DFT results

Crystal; System; Theory; Remark; Transition level above valence band of amorphous In2O3 (+1/0) [eV]
an O vacancy near the interface of amorphous HfO2 on amorphous In2O3; 5.4 Å into the amorphous HfO2 from interface 1; TASK; "one site in one model; one charge is only metastable; the same calculation in HSE06 missed its lab check"; 2.95